Relaxed structures from a DFT study of one N2 molecule in amorphous Y2Si2O7

They can include metastable forms, forms that only their symmetry keeps from distorting, and reference structures, such as a clean host or a free molecule. Many lattices were held, and may come from another functional. Learned potentials proposed many of the starting structures, and made any amorphous part.

A cell of the film with one added N2 (2 N, 70 O, 20 Si and 20 Y atoms), relaxed in r2SCAN+rVV10:
112
Lattice="11.143 0.1058 -0.0613 0.1051 11.2073 -0.0547 -0.059 -0.0543 11.3881" pbc="T T T"
O 6.743 6.329 -0.037
O 10.934 0.274 0.087
O 3.333 1.639 0.082
Y 4.841 4.721 0.125
Si 10.185 7.131 0.051
N 5.255 11.115 0.254
O 10.325 5.578 0.465
O 7.693 1.234 0.809
O 8.1 3.913 0.946
Y 2.298 8.151 0.894
O 2.063 5.891 1.04
O 1.037 2.245 1.171
O 5.63 2.877 1.223
O 9.909 8.178 1.287
Si 2.669 2.094 1.434
Si 7.219 2.667 1.437
O 6.077 8.429 1.353
Y 9.329 10.937 1.377
Si 6.555 6.842 1.489
Y 10.234 3.717 1.743
O 3.128 3.658 1.819
O 5.437 5.855 2.103
O 3.71 9.353 2.18
Si 2.236 4.968 2.357
O 7.911 6.874 2.405
Si 5.285 9.268 2.533
O 9.607 1.709 2.595
O 3.035 1.107 2.663
Si 9.051 7.994 2.675
O 0.803 4.436 2.88
O 1.287 8.298 2.945
O 8.486 9.48 2.944
O 5.89 10.691 3.025
O 7.209 2.857 3.142
O 0.223 10.958 3.075
Y 5.103 1.675 3.293
O 2.97 5.708 3.544
Y 2.235 10.338 3.701
Si 10.417 1.022 3.812
O 9.4 4.369 3.778
O 10.086 7.463 3.799
O 5.504 8.261 3.829
Si 7.986 3.806 4.317
Y 4.904 5.472 4.313
Si 0.446 7.866 4.258
O 0.25 2.074 4.556
O 4.327 3.186 4.612
Y 7.543 10.409 4.77
O 9.454 0.317 4.923
Y 0.203 4.592 4.969
O 6.975 4.895 4.954
O 6.17 1.187 5.239
O 1.029 6.642 5.19
O 3.369 8.943 5.32
O 0.58 9.115 5.335
O 2.338 0.549 5.361
Si 4.932 8.503 5.363
O 8.329 2.719 5.497
Si 1.337 1.703 5.778
O 2.019 3.225 5.939
O 8.809 9.013 5.87
O 5.075 7.034 5.98
O 5.807 9.687 6.007
Si 3.726 3.275 6.135
Si 7.168 1.936 6.287
O 4.248 4.729 6.575
Y 2.012 7.937 6.73
Y 10.462 10.581 6.727
O 10.412 4.087 6.788
O 9.924 6.685 6.883
O 0.39 1.27 7.007
Si 8.93 8.012 7.131
O 7.566 0.678 7.223
O 3.96 2.088 7.201
O 6.497 3.101 7.269
Y 6.233 5.597 7.33
Y 5.287 11.19 7.547
Si 9.816 5.278 7.709
O 7.519 7.515 7.71
O 8.287 5.033 8.147
O 1.225 9.642 8.095
O 9.772 8.917 8.172
O 2.449 6.476 8.428
Y 10.353 2.443 8.505
O 3.575 8.703 8.525
O 3.385 11.192 8.727
O 9.847 0.334 8.804
Si 6.568 2.886 8.911
O 5.281 6.805 8.929
O 6.491 10.078 8.967
O 10.657 5.013 9.101
Si 2.54 9.89 9.075
Si 3.75 7.176 9.17
O 5.687 1.591 9.306
O 8.124 2.616 9.321
Y 3.246 2.115 9.422
O 6.116 4.241 9.649
Y 7.773 0.359 9.746
O 1.043 1.807 9.794
Y 7.07 8.192 9.788
Y 10.8 9.768 9.9
O 3.124 4.169 10.182
Y 1.454 5.482 10.234
O 8.965 7.098 10.326
Y 8.465 4.821 10.413
O 1.998 9.65 10.571
O 3.45 7.033 10.751
O 8.7 9.907 10.849
O 0.384 7.541 10.881
O 10.174 2.79 10.957
N 4.857 10.176 11.057
Si 0.236 1.61 11.196

A cell of the film with one added N2 (2 N, 70 O, 20 Si and 20 Y atoms), relaxed in r2SCAN+rVV10:
112
Lattice="11.143 0.1058 -0.0613 0.1051 11.2073 -0.0547 -0.059 -0.0543 11.3881" pbc="T T T"
O 6.756 6.347 -0.042
O 10.894 0.225 0.128
Y 4.845 4.798 0.137
Si 10.196 7.14 0.071
O 3.412 1.561 0.169
O 10.382 5.575 0.444
O 7.653 1.248 0.759
O 8.146 3.92 0.925
Y 2.307 8.181 0.91
O 2.09 5.91 1.072
O 1.054 2.186 1.199
O 5.652 2.951 1.198
O 9.918 8.181 1.307
O 6.105 8.499 1.264
Si 7.234 2.693 1.403
Y 9.261 10.909 1.364
Si 2.685 2.063 1.476
Si 6.556 6.903 1.467
Y 10.252 3.686 1.741
O 3.121 3.64 1.844
O 5.416 5.952 2.091
O 3.736 9.427 2.118
Si 2.245 4.961 2.377
O 7.899 6.899 2.398
Si 5.318 9.36 2.439
O 9.593 1.662 2.565
O 3.028 1.119 2.75
Si 9.059 7.992 2.694
O 0.795 4.448 2.871
O 5.969 10.777 2.865
O 1.313 8.26 2.972
O 8.485 9.471 2.958
O 7.237 2.86 3.107
O 0.197 10.888 3.063
Y 5.145 1.683 3.227
O 2.981 5.671 3.579
Y 2.227 10.305 3.685
Si 10.395 0.963 3.784
O 9.428 4.326 3.775
O 10.091 7.446 3.808
O 5.554 8.409 3.777
Si 8.004 3.781 4.313
Y 4.949 5.445 4.273
Si 0.455 7.834 4.279
O 0.243 2 4.51
O 4.487 3.192 4.586
Y 7.513 10.393 4.763
O 9.434 0.288 4.916
O 7.014 4.894 4.935
Y 0.22 4.55 4.972
O 6.173 1.161 5.195
O 1.023 6.615 5.221
Si 4.943 8.511 5.314
O 3.361 8.867 5.296
O 2.289 0.402 5.41
O 0.574 9.084 5.355
O 8.307 2.676 5.483
O 2.117 3.112 5.645
Si 1.351 1.638 5.713
O 5.172 7.031 5.876
O 8.792 9.025 5.88
O 5.769 9.697 6.021
Si 3.784 3.238 6.058
Si 7.13 1.919 6.277
O 4.205 4.728 6.528
Y 10.476 10.586 6.715
O 10.301 4.067 6.764
Y 2.001 7.942 6.761
O 9.871 6.673 6.877
O 0.41 1.331 6.99
Si 8.919 8.023 7.139
O 7.486 0.668 7.247
O 3.954 2.087 7.173
O 6.478 3.11 7.246
Y 6.194 5.632 7.322
N 1.586 4.631 7.503
Y 5.258 11.171 7.597
Si 9.732 5.264 7.691
O 7.505 7.572 7.75
O 8.204 5.068 8.142
O 1.235 9.671 8.103
N 1.863 3.772 8.158
O 9.815 8.909 8.152
Y 10.386 2.423 8.54
O 2.408 6.611 8.605
O 3.609 8.772 8.562
O 3.261 0.035 8.808
O 9.823 0.337 8.788
Si 6.562 2.916 8.892
O 5.255 6.825 8.919
O 10.555 5.008 9.105
Si 2.535 9.936 9.096
O 6.376 10.11 9.123
O 5.679 1.626 9.308
O 8.121 2.647 9.309
Si 3.764 7.266 9.266
Y 3.282 2.116 9.516
O 6.085 4.262 9.635
Y 7.731 0.389 9.767
O 1.072 1.668 9.848
Y 7.069 8.221 9.834
Y 10.792 9.771 9.894
O 3.088 4.19 10.327
Y 1.374 5.473 10.33
Y 8.451 4.852 10.395
O 8.973 7.117 10.354
O 1.998 9.665 10.586
O 8.676 9.898 10.823
O 3.587 7.129 10.864
O 0.394 7.554 10.902
O 10.218 2.756 10.962
Si 0.247 1.541 11.234

A cell of the film with one added N2 (2 N, 70 O, 20 Si and 20 Y atoms), relaxed in r2SCAN+rVV10:
112
Lattice="11.143 0.1058 -0.0613 0.1051 11.2073 -0.0547 -0.059 -0.0543 11.3881" pbc="T T T"
O 6.738 6.341 -0.003
Y 4.812 4.785 0.133
Si 10.218 7.105 0.09
O 10.965 0.252 0.156
O 3.349 1.533 0.253
O 10.351 5.544 0.476
O 7.667 1.262 0.784
Y 2.351 8.111 0.911
O 8.109 3.938 0.966
O 2.107 5.845 1.035
O 0.998 2.274 1.218
O 5.631 2.941 1.182
O 9.912 8.122 1.333
O 6.049 8.483 1.283
Si 7.212 2.697 1.431
Y 9.319 10.927 1.434
Si 2.609 2.065 1.536
Si 6.513 6.896 1.511
Y 10.216 3.712 1.777
O 3.114 3.618 1.927
O 5.378 5.937 2.123
O 3.708 9.421 2.167
Si 2.223 4.963 2.388
O 7.853 6.899 2.443
Si 5.305 9.423 2.433
O 9.48 1.722 2.614
Si 9.046 7.959 2.712
O 5.975 10.859 2.732
O 2.881 1.117 2.816
O 0.77 4.487 2.902
O 1.25 8.273 2.937
O 8.516 9.453 2.983
O 0.09 10.993 3.038
O 7.149 2.914 3.138
Y 5.088 1.706 3.227
O 2.965 5.747 3.539
Y 2.075 10.304 3.662
Si 10.304 1.05 3.832
O 9.324 4.399 3.771
O 10.078 7.373 3.821
O 5.642 8.589 3.826
Si 7.948 3.789 4.35
Y 4.871 5.348 4.307
Si 0.438 7.801 4.266
O 0.029 2.207 4.551
O 4.315 3.108 4.708
Y 7.505 10.354 4.779
O 9.402 0.315 4.966
N 4.079 0.362 4.99
Y 0.071 4.65 4.968
O 6.946 4.87 5.006
O 6.329 1.183 5.108
O 1.05 6.604 5.202
Si 4.994 8.493 5.347
O 3.395 8.809 5.313
O 0.553 9.042 5.33
O 1.485 0.307 5.437
O 8.328 2.736 5.554
Si 1.037 1.784 5.806
O 5.255 6.985 5.801
O 1.945 3.171 5.856
O 8.828 9.039 5.896
N 3.729 0.052 6
Si 3.632 3.297 6.195
O 5.84 9.605 6.163
Si 7.152 1.906 6.303
O 4.15 4.781 6.553
Y 1.993 7.924 6.744
Y 10.576 10.646 6.718
O 10.402 4.138 6.821
O 9.93 6.716 6.919
O 0.179 1.476 7.114
Si 8.96 8.066 7.17
O 7.443 0.662 7.306
O 3.814 2.18 7.335
O 6.441 3.078 7.273
Y 6.251 5.605 7.286
Si 9.802 5.313 7.743
O 7.557 7.575 7.784
Y 5.392 11.007 7.858
O 1.28 9.681 8.112
O 8.268 5.059 8.165
O 9.86 8.955 8.169
O 2.443 6.499 8.474
Y 10.276 2.513 8.633
O 3.62 8.71 8.553
O 9.822 0.356 8.88
Si 6.521 2.893 8.922
O 5.292 6.795 8.884
O 3.428 11.177 8.882
O 10.62 5.017 9.147
Si 2.566 9.873 9.13
Si 3.774 7.17 9.184
O 5.677 1.593 9.378
O 8.077 2.652 9.355
O 6.445 10.063 9.369
Y 3.271 2.069 9.571
O 6.075 4.257 9.65
Y 7.799 0.409 9.915
O 1.044 1.818 9.867
Y 7.102 8.131 9.891
Y 10.809 9.787 9.933
O 3.102 4.145 10.249
Y 1.438 5.456 10.253
Y 8.429 4.839 10.439
O 8.999 7.083 10.362
O 2.025 9.583 10.612
O 3.535 7.012 10.776
O 0.414 7.518 10.927
O 8.768 9.894 10.914
O 10.127 2.736 11.014
Si 0.224 1.592 11.248

A cell of the film with one added N2 (2 N, 70 O, 20 Si and 20 Y atoms), relaxed in r2SCAN+rVV10:
112
Lattice="11.1059 0.0941 0.065 0.0935 11.8725 0.4058 0.0668 0.4114 10.7812" pbc="T T T"
O 9.504 2.741 0.438
Si 3.201 4.086 0.635
O 4.811 3.906 0.698
O 8.672 8.915 0.702
O 8.774 6.145 0.815
O 0.102 7.146 0.847
O 2.307 2.769 0.991
Si 8.068 3.006 1.042
O 4.325 10.147 1.049
O 6.954 1.846 1.076
O 0.794 0.513 1.186
Si 10.376 5.857 1.183
Si 5.189 11.466 1.467
Y 6.363 5.395 1.607
Si 1.066 10.763 1.649
O 2.678 5.296 1.652
O 6.752 11.137 1.691
Si 3.142 6.888 1.766
O 10.893 9.915 2.032
O 4.728 7.029 2.159
Y 8.733 10.482 2.324
O 4.619 0.347 2.448
O 7.942 3.806 2.458
O 9.121 0.716 2.713
Y 2.45 1.042 2.69
O 10.369 5.546 2.741
O 2.269 7.874 2.728
O 2.125 10.678 2.868
Y 6.8 1.013 3.09
Y 0.133 7.502 3.288
O 9.163 8.594 3.437
O 5.284 4.822 3.504
O 7.417 6.49 3.502
O 0.263 2.051 3.638
O 3.315 2.844 3.645
Si 9.977 1.303 3.976
O 1.402 5.736 4.1
Si 4.683 3.548 4.23
Y 9.028 4.536 4.282
Si 8.32 7.57 4.318
O 7.354 10.862 4.335
Y 2.989 9.388 4.367
O 5.691 2.278 4.503
Y 5.349 6.889 4.496
O 5.122 9.27 4.478
O 8.878 2.232 4.797
Y 1.516 3.649 4.781
O 9.396 6.742 5.196
O 3.341 7.23 5.2
Si 6.474 9.842 5.19
O 2.813 11.726 5.234
O 7.266 8.366 5.304
O 10.413 11.873 5.319
Si 1.89 6.527 5.433
O 0.802 7.759 5.549
O 4.151 3.917 5.727
O 10.713 4.193 5.896
O 7.532 4.37 5.851
Y 4.257 1.669 6.215
O 1.964 2.177 6.421
O 1.976 5.299 6.498
O 5.635 6.136 6.588
O 2.528 9.598 6.671
O 6.123 10.438 6.654
Si 2.355 11.271 6.719
Y 7.993 2.436 6.918
Si 10.425 11.409 6.866
Si 6.905 5.249 7.066
O 9.897 9.925 7.074
O 6.131 0.968 7.158
Y 9.993 7.789 7.205
O 0.866 11.46 7.302
O 9.494 0.657 7.381
Si 10.864 4.399 7.486
Y 3.869 5.131 7.626
O 8.066 6.131 7.745
O 3.413 11.912 7.738
N 7.11 8.375 7.914
Si 2.082 2.43 8.017
O 9.531 3.667 8.111
O 6.302 4.088 8.08
O 10.862 5.915 8.12
O 2.962 7.192 8.085
Si 2.404 8.71 8.09
Si 6.338 11.269 8.072
O 3.675 2.836 8.2
O 0.968 3.613 8.336
N 6.098 8.219 8.35
O 0.839 8.504 8.631
O 7.819 10.99 8.702
O 7.828 1.661 9.09
O 3.221 9.564 9.146
O 1.675 1.398 9.184
O 5.394 10.795 9.264
Si 8.783 12.181 9.269
Y 9.009 5.283 9.499
O 9.266 7.827 9.475
Y 1.48 6.57 9.797
Y 5.91 2.771 9.948
O 2.956 4.974 9.863
Y 3.303 11.64 9.934
O 9.804 11.661 10.374
Y 4.885 8.927 10.52
Y 10.786 9.674 10.456
O 4.732 1.059 10.633
Y 0.506 2.641 10.681
O 7.39 4.45 10.727
O 11.036 5.254 10.845
O 6.737 7.611 10.825
Si 8.316 7.962 10.8
O 3.083 7.724 10.982
O 1.552 10.66 10.953

A cell of the film with one added N2 (2 N, 70 O, 20 Si and 20 Y atoms), relaxed in r2SCAN+rVV10:
112
Lattice="11.1059 0.0941 0.065 0.0935 11.8725 0.4058 0.0668 0.4114 10.7812" pbc="T T T"
O 8.517 8.972 0.538
O 9.491 2.577 0.61
O 4.749 3.954 0.628
Si 3.129 4.101 0.605
O 8.635 6.228 0.741
O 11.108 7.233 0.834
O 2.257 2.778 0.989
O 4.31 10.117 0.994
O 0.746 0.517 1.137
O 6.878 1.873 1.139
Si 8.045 2.988 1.077
Si 10.229 5.874 1.086
Si 5.139 11.448 1.439
Si 1.044 10.77 1.5
O 2.622 5.303 1.631
Y 6.323 5.4 1.56
Si 3.09 6.893 1.699
O 6.704 11.146 1.702
O 10.873 9.903 1.853
O 4.686 7.047 2.068
Y 8.729 10.507 2.164
O 4.545 0.296 2.431
O 7.891 3.873 2.438
Y 2.402 1.032 2.637
O 10.284 5.509 2.631
O 2.207 7.848 2.682
O 2.163 10.667 2.67
O 9.082 0.622 2.836
Y 6.742 0.93 3.12
Y 0.085 7.385 3.229
O 9.055 8.492 3.163
O 5.195 4.801 3.423
O 7.307 6.463 3.475
O 0.161 2.079 3.633
O 3.254 2.821 3.683
Si 9.88 1.361 4.046
O 1.3 5.695 4.108
Si 4.643 3.536 4.206
Y 8.965 4.556 4.249
Si 8.282 7.55 4.187
Y 3.004 9.408 4.24
O 7.274 10.842 4.414
O 5.643 2.259 4.465
Y 5.262 6.838 4.484
N 0.501 9.779 4.5
N 10.515 10.099 4.511
O 5.135 9.179 4.564
O 8.743 2.313 4.776
Y 1.429 3.599 4.773
O 9.429 6.754 5.013
O 3.234 7.214 5.129
O 2.683 11.675 5.149
O 7.385 8.334 5.316
Si 6.501 9.744 5.269
Si 1.823 6.463 5.454
O 10.327 12.141 5.606
O 4.231 3.937 5.732
O 0.693 7.593 5.72
O 7.463 4.434 5.845
O 10.634 4.154 5.908
Y 4.273 1.694 6.224
O 1.976 2.174 6.417
O 1.979 5.202 6.472
O 5.551 6.225 6.593
O 2.472 9.567 6.602
Si 2.339 11.239 6.669
O 6.235 10.175 6.805
Y 7.938 2.487 6.936
Si 6.855 5.37 7.027
O 6.165 0.86 7.056
Y 9.937 7.82 7.122
Si 10.426 11.528 7.085
O 9.912 10.028 7.26
O 0.909 11.483 7.386
Si 10.788 4.404 7.489
O 9.545 0.769 7.635
Y 3.847 5.143 7.628
O 8.007 6.34 7.602
O 3.464 11.864 7.633
Si 2.061 2.458 8.009
O 2.9 7.164 8.041
Si 2.36 8.69 8.028
O 9.432 3.725 8.133
O 6.337 4.232 8.126
O 10.788 5.935 8.068
Si 6.381 11.19 8.084
O 3.667 2.858 8.195
O 0.886 3.589 8.319
O 0.813 8.508 8.613
O 7.843 11.033 8.79
O 3.227 9.545 9.049
O 7.695 1.723 9.131
O 1.691 1.418 9.175
O 5.402 10.764 9.268
Y 8.827 5.412 9.379
O 9.229 7.86 9.377
Si 8.703 12.265 9.421
Y 1.366 6.568 9.738
O 2.839 4.964 9.84
Y 3.303 11.631 9.846
Y 5.856 2.816 9.993
Y 10.691 9.699 10.35
Y 4.831 8.906 10.447
O 6.651 7.577 10.518
O 4.695 1.055 10.614
Si 8.204 8.014 10.639
O 9.647 11.749 10.601
Y 0.44 2.66 10.658
O 7.413 4.416 10.725
O 10.835 5.255 10.736
O 1.493 10.706 10.781
O 3 7.72 10.919

A cell of the film with one added N2 (2 N, 70 O, 20 Si and 20 Y atoms), relaxed in r2SCAN+rVV10:
112
Lattice="11.1059 0.0941 0.065 0.0935 11.8725 0.4058 0.0668 0.4114 10.7812" pbc="T T T"
O 4.822 3.965 0.639
Si 3.197 4.072 0.565
O 8.712 9.034 0.588
O 9.594 2.584 0.7
O 8.703 6.308 0.751
O 0.086 7.193 0.777
O 2.334 2.736 0.912
O 4.396 10.242 0.954
Si 8.15 3.022 1.134
Si 10.292 5.944 1.113
O 0.89 0.461 1.236
O 6.936 1.961 1.189
Si 5.264 11.569 1.372
O 2.596 5.263 1.562
Y 6.416 5.395 1.604
O 6.84 11.292 1.639
Si 3.123 6.827 1.677
Si 1.16 10.709 1.652
O 4.732 6.86 1.952
O 10.957 9.891 2.016
Y 8.783 10.472 2.306
O 4.652 0.373 2.376
O 8.005 3.892 2.502
N 6.57 9.014 2.508
Y 2.509 1 2.713
O 10.316 5.631 2.668
O 2.343 7.808 2.712
N 5.478 8.954 2.742
O 9.117 0.63 2.82
O 2.231 10.59 2.857
Y 6.809 0.966 3.147
Y 0.178 7.513 3.208
O 9.233 8.614 3.443
O 5.336 4.811 3.516
O 7.451 6.505 3.495
O 3.327 2.878 3.604
O 0.255 2.043 3.674
Si 9.979 1.292 4.041
O 1.339 5.672 4.079
Si 4.692 3.543 4.227
Y 9.113 4.557 4.288
Si 8.395 7.558 4.298
Y 3.015 9.322 4.429
O 5.682 2.26 4.53
O 7.213 10.84 4.469
Y 5.412 6.847 4.578
O 8.878 2.244 4.83
Y 1.538 3.593 4.798
O 9.498 6.735 5.148
O 3.368 7.109 5.138
O 5.072 9.244 5.107
O 2.769 11.711 5.193
O 7.37 8.305 5.338
Si 1.883 6.484 5.372
O 10.433 11.903 5.429
O 0.884 7.796 5.462
Si 6.566 9.767 5.471
O 4.189 3.934 5.732
O 10.732 4.133 5.937
O 7.577 4.453 5.855
Y 4.413 1.717 6.348
O 2.067 2.18 6.448
O 1.955 5.296 6.485
O 5.633 6.179 6.635
O 2.489 9.621 6.664
Si 2.394 11.303 6.705
Y 8.074 2.512 6.965
O 6.648 10.185 7.011
Si 10.486 11.482 6.983
Si 6.962 5.357 7.059
O 6.295 0.879 7.203
Y 10.039 7.853 7.152
O 9.964 10.005 7.248
O 0.941 11.535 7.377
O 9.563 0.749 7.485
Si 10.904 4.435 7.509
Y 3.854 5.186 7.61
O 8.075 6.362 7.645
O 3.53 11.889 7.678
Si 2.142 2.471 8.038
O 6.471 4.193 8.132
O 10.888 5.975 8.076
O 2.981 7.214 8.057
Si 2.42 8.726 8.072
O 3.74 2.888 8.228
O 9.551 3.769 8.168
Si 6.566 11.222 8.257
O 0.996 3.623 8.351
O 0.868 8.518 8.619
Si 8.829 0.479 9.025
O 3.267 9.591 9.094
O 7.977 11.09 9.061
O 1.752 1.402 9.169
O 7.927 1.81 9.177
O 5.48 10.747 9.31
Y 8.94 5.461 9.409
O 9.31 7.928 9.381
O 2.956 4.999 9.805
Y 1.437 6.565 9.77
Y 3.372 11.66 9.891
Y 6.002 2.882 9.998
Y 10.828 9.759 10.377
O 4.821 1.136 10.533
Y 4.859 8.917 10.474
O 10.024 11.902 10.495
O 6.744 7.727 10.553
Y 0.491 2.525 10.695
Si 8.308 8.107 10.655
O 7.544 4.465 10.771
O 10.881 5.308 10.772
O 3.011 7.746 10.924
O 1.629 10.655 10.933

A cell of the film with one added N2 (2 N, 70 O, 20 Si and 20 Y atoms), relaxed in r2SCAN+rVV10:
112
Lattice="11.3825 -0.0127 -0.055 -0.011 11.2241 0.1663 -0.0553 0.1671 11.233" pbc="T T T"
O 5.765 5.329 0.118
Si 7.381 5.56 0.24
O 2.99 2.722 0.326
O 7.945 4.014 0.27
O 1.486 6.489 0.335
Si 1.156 8.098 0.309
O 8.627 9.339 0.417
Y 9.957 3.032 0.591
O 10.93 8.299 0.574
Si 0.291 5.448 0.882
O 2.07 9.073 1.134
O 0.025 0.929 1.167
O 0.695 3.944 1.227
O 3.081 0.304 1.317
Y 4.375 9.597 1.442
O 5.319 2.641 1.661
O 7.763 6.075 1.75
O 4.195 7.202 1.713
O 6.01 11.125 1.758
Y 8.281 11.047 2.014
O 11.038 6.214 2.106
Y 9.258 7.584 2.258
Si 5.741 1.265 2.421
Y 2.319 3.044 2.492
Y 7.075 4.016 2.554
Y 1.342 10.557 2.706
O 9.498 3.25 2.754
O 2.744 5.236 2.841
O 10.293 9.67 2.774
O 7.246 1.693 2.928
Si 4.073 6.19 2.95
O 7.732 9.148 3.171
O 5.325 5.245 3.34
O 3.402 9.632 3.41
O 4.969 0.899 3.81
O 1.368 8.08 3.796
O 9.192 0.392 3.884
O 2.269 0.92 3.949
O 0.677 3.462 3.881
Y 0.927 5.908 4.021
Si 10.465 3.518 4.054
Si 2.826 8.469 4.349
Si 10.127 10.333 4.256
O 3.814 7.102 4.378
O 3.678 3.011 4.47
O 10.283 5.109 4.458
O 8.5 7.114 4.499
Si 3.659 1.399 4.649
O 7.28 3.924 4.719
Si 7.943 8.609 4.681
O 0.244 10.593 4.782
Y 7.884 1.797 5.096
O 9.915 2.725 5.385
Y 5.105 4.372 5.427
O 9.275 9.433 5.381
O 6.618 8.896 5.582
Y 8.675 5.273 5.837
O 2.897 8.99 5.882
O 1.247 6.095 6.116
O 3.653 0.859 6.181
O 6.868 0.269 6.331
O 6.217 6.101 6.364
Y 1.669 10.919 6.352
O 6.026 2.726 6.788
Y 4.358 7.641 6.849
Si 6.683 9.942 6.872
O 3.838 5.246 7.048
O 0.011 0.672 7.209
O 8.434 3.458 7.428
Si 0.705 5.448 7.439
O 10.554 4.9 7.475
O 0.662 9.181 7.553
Y 10.492 2.512 7.747
O 5.282 9.741 7.658
O 8.231 6.42 7.759
O 7.91 9.414 7.777
Y 9.991 10.242 7.782
Si 6.649 6.146 7.932
Y 5.031 0.928 8.018
Si 6.96 3.293 7.978
O 1.607 4.214 8.031
Si 3.257 4.344 8.271
O 8.972 0.93 8.5
O 3.957 2.901 8.451
O 2.951 7.717 8.495
Si 1.394 8.118 8.52
O 6.41 4.679 8.643
O 0.556 6.693 8.553
N 2.885 10.568 8.612
O 5.727 7.202 8.716
Y 9.779 6.423 9.219
O 6.802 2.299 9.275
O 9.731 8.668 9.432
N 3.177 10.226 9.63
Si 7.866 1.025 9.706
O 3.563 5.037 9.713
O 6.788 11.068 9.737
Y 6.958 8.896 9.802
O 10.879 2.276 9.991
O 1.169 8.715 10.008
O 1.664 0.847 10.329
O 4.348 1.121 10.291
O 7.92 6.794 10.428
O 10.705 10.807 10.401
Y 4.907 3.426 10.626
Y 4.135 6.93 10.643
Si 0.12 0.98 10.782
Si 9.968 9.43 10.837
O 5.175 8.791 10.933
O 10.44 5.35 10.955
Si 2.998 1.317 11.163
O 8.462 1.319 11.194

A cell of the film with one added N2 (2 N, 70 O, 20 Si and 20 Y atoms), relaxed in r2SCAN+rVV10:
112
Lattice="11.3825 -0.0127 -0.055 -0.011 11.2241 0.1663 -0.0553 0.1671 11.233" pbc="T T T"
O 8.46 1.136 0
O 5.612 5.417 0.217
O 1.521 6.439 0.196
O 3.019 2.612 0.294
Y 9.796 3.106 0.295
O 7.592 3.968 0.325
Si 7.239 5.589 0.305
Si 1.138 8.053 0.322
O 8.573 9.37 0.347
O 10.912 8.251 0.588
Si 0.355 5.412 0.855
O 0.714 3.87 1.011
O 3.199 0.117 1.059
O 0.17 0.679 1.098
O 2.074 8.928 1.221
Y 4.408 9.494 1.486
O 5.314 2.552 1.685
O 4.186 7.193 1.729
O 6.06 11.057 1.703
O 7.763 6.049 1.791
Y 8.329 10.949 2.011
O 11.3 6.23 2.113
Si 5.777 1.162 2.41
Y 2.284 3.026 2.387
O 9.367 3.382 2.526
Y 6.99 3.947 2.582
Y 9.38 7.299 2.573
Y 1.353 10.503 2.64
O 2.758 5.204 2.833
O 7.262 1.608 2.946
O 10.28 9.529 2.854
Si 4.06 6.195 2.964
O 7.723 9.11 3.208
O 5.307 5.267 3.397
O 3.376 9.644 3.442
O 0.538 3.622 3.628
O 2.29 1.012 3.655
O 9.308 0.403 3.846
O 4.966 0.749 3.753
Si 10.331 3.731 3.788
O 1.315 8.094 3.83
Y 1.011 5.92 4.067
O 10.099 5.344 4.165
Si 10.167 10.3 4.284
O 3.744 2.932 4.409
O 3.739 7.108 4.383
Si 2.768 8.493 4.373
Si 3.644 1.309 4.522
O 8.388 7.143 4.677
Si 7.892 8.665 4.743
O 7.071 3.761 4.773
O 0.303 10.584 4.765
Y 7.997 1.757 5.075
O 9.809 3.03 5.18
O 9.241 9.494 5.435
Y 5.002 4.381 5.456
O 6.55 9.046 5.599
Y 8.61 5.165 5.795
N 1.278 3.262 5.91
O 2.821 9.009 5.906
O 3.592 0.714 6.045
N 1.391 2.163 6.048
O 1.145 6.206 6.159
O 6.215 6.051 6.331
O 6.739 0.433 6.409
Y 1.55 10.881 6.447
Y 4.329 7.72 6.847
O 3.756 5.512 6.94
Si 6.574 10.063 6.905
O 11.11 0.617 7.099
O 8.098 3.17 7.124
O 10.585 4.825 7.421
Si 0.695 5.492 7.482
O 4.202 3.087 7.599
O 0.633 9.225 7.633
O 8.241 6.377 7.685
O 5.149 9.867 7.651
O 7.775 9.495 7.816
Y 10.334 2.497 7.867
Si 6.653 6.157 7.887
Y 9.886 10.183 7.877
Y 4.973 0.942 7.954
O 1.714 4.37 8.118
Si 3.379 4.426 8.086
O 2.909 7.722 8.514
O 8.868 0.881 8.584
Si 7.625 3.546 8.614
O 0.47 6.726 8.606
O 5.724 7.234 8.637
Si 1.356 8.143 8.585
O 6.488 4.706 8.668
Y 9.696 6.231 9.248
O 6.781 2.318 9.327
O 8.997 3.881 9.384
O 9.66 8.528 9.443
O 3.802 4.856 9.588
Si 7.763 0.966 9.776
Y 6.891 8.878 9.848
O 6.637 11.067 9.794
O 4.251 1.301 9.962
O 10.947 2.131 9.984
O 1.7 0.691 10.143
O 1.225 8.78 10.06
O 10.669 10.691 10.316
O 7.787 6.73 10.416
Y 3.995 6.907 10.596
Si 0.174 0.809 10.714
Y 5.063 3.422 10.746
Si 9.924 9.32 10.827
O 5.027 8.757 10.861
Si 3 1.24 10.998
O 10.334 5.477 11.132
